First-principles data

At the PBEsol level, HfMnRhIr [P-42m] shows a density of 14.35 g/cm³, a mean distance to the nearest neighbour of 2.690 Å, a lattice constant a of 6.364 Å, a lattice constant c of 6.039 Å and a mean distance from the Ir site to its 14 nearest neighbours of 2.889 Å. At the PBEsol level, Fe2Au6Ni [C2/m] shows a density of 16.37 g/cm³, a mean distance to the nearest neighbour of 2.688 Å, a lattice constant a of 8.788 Å, a lattice constant b of 3.893 Å, a lattice constant c of 8.423 Å and a β of the conventional cell of 107.8 °.